{"compound": "InAl2P3", "space_group": "P3m1", "system": "neutral P vacancy (next to 1 Al and 3 In), under -2.4% of biaxial strain in the (0001) plane ({111} on the underlying cubic axes), 24-atom cell, from the pure elements", "method": "MACE-MPA-0+D3(BJ) (machine-learned potential)", "formation energy [eV]": 1.1}
{"compound": "tetragonal FeMnO₂", "space_group": "I4₁/amd", "system": "(001) slab, 8.9 Å thick layer", "method": "GGA-PBE", "net magnetic moment [μB/atom]": 2.1}
{"compound": "B2 MgAu", "space_group": "Pm-3m", "method": "PBE+D4", "theoretical band gap [eV]": 0.0}
{"compound": "tetragonal KRb₃H₂F₂", "space_group": "I4/mmm", "system": "neutral hydrogen vacancy defect, supercell of 32 atoms", "method": "GGA-PBEsol", "net spin moment of the cell [μB]": 1, "largest spin moment on one atom [μB]": 0.018}
{"compound": "monoclinic AlIn₃Sc₂N₆", "space_group": "Pm", "system": "neutral scandium vacancy defect (site 1 of 2), 24-atom supercell, referenced to the pure elements", "method": "GGA-PBEsol", "remark": "doubtful", "formation energy [eV]": 8.5}
{"compound": "cuprite-type Ag₂O", "system": "neutral oxygen vacancy defect, O-rich limit, 48-atom supercell", "method": "vdW-DF-cx", "remark": "doubtful: it includes the strain energy of another functional's geometry", "formation energy [eV]": -0.1}
{"compound": "monoclinic Zn₅HgSe₆", "space_group": "Pm", "system": "chlorine-on-selenium substitution (site 3 of 6), doped with 8.33% chlorine", "method": "r²SCAN", "lattice constant a [Å]": 7.120, "lattice constant b [Å]": 4.077, "lattice constant c [Å]": 10.06, "mean distance from the doped site to its 4 nearest neighbours [Å]": 2.676, "change in volume per atom [%]": 2.334}
{"compound": "monoclinic RuNbTi₄C₃N₃", "space_group": "Pm", "method": "GGA-PBE", "volume [Å³/atom]": 10}
{"compound": "triclinic Si₄CGe₃", "space_group": "P1", "system": "nitrogen-on-carbon substitution, 1-in-4 replacement", "method": "MACE-MPA-0 (machine-learned potential)", "substitution energy [eV]": -1.4}
{"compound": "trigonal SnPbSSe", "space_group": "P3m1", "system": "(11-20) slab, 8.2 Å thick layer", "method": "GGA-PBE", "ionization energy [eV]": 4.5}
{"compound": "rhombohedral Bi₂MnTe₄", "space_group": "R-3m", "method": "GGA-PBEsol", "net magnetic moment [μB/atom]": 0.7}
{"compound": "cubic BN", "system": "(110) slab, 11.5 Å thick layer", "method": "GGA-PBE", "ionization energy [eV]": 6.7}
{"compound": "tetragonal In₃Al", "space_group": "I4/mmm", "method": "LDA", "bulk modulus [GPa]": 52}
{"compound": "Li2TaNbO6", "space_group": "R3", "method": "GW (G₀W₀@PBEsol)", "theoretical band gap [eV]": 5.2}
{"compound": "rhombohedral BiSnSbSe₄", "space_group": "R3m", "system": "freestanding sheet, 1L", "method": "vdW-DF-cx", "remark": "doubtful", "ionization energy [eV]": 5.7}
{"compound": "monoclinic NbTa₅N₃", "space_group": "Cm", "method": "PET-OMAD-S (machine-learned potential)", "volume [Å³/atom]": 13}